According to GGA-PBE, a sheet of TiSSe (remark: doubtful) has an E_vac − E_F of 5.4 eV.
According to rev-vdW-DF2, a (111) film of ScIr3 (with a thickness of about 9 Å) has an E_vac − E_F of 4.9 eV.
At the optB86b-vdW level, Cl_C in a sheet of YCI (x_Cl = 25%) (remark: doubtful) shows an E_vac − E_F of 4.7 eV.
At the GGA-PBEsol level, the gamma''-NbNi3(100) surface (5.4 Å slab) shows an E_vac − E_F of 4.6 eV.
At the AM05 level, the cubic SbNa3(110) surface [Fm-3m] (8.0 Å slab) shows an E_vac − E_F of 3.0 eV.
At the GGA-PBEsol level, the (11-20) surface of nickeline (NiAs) [P63/mmc] (7.3 Å film) shows an E_vac − E_F of 5.0 eV.
According to r2SCAN meta-GGA, the (001) surface of PdSi [P213] (9.7 Å film) has an E_vac − E_F of 4.7 eV.
According to GGA-PBE, the ZrNb(001) surface [P21/m] (11.3 Å slab) has an E_vac − E_F of 3.4 eV.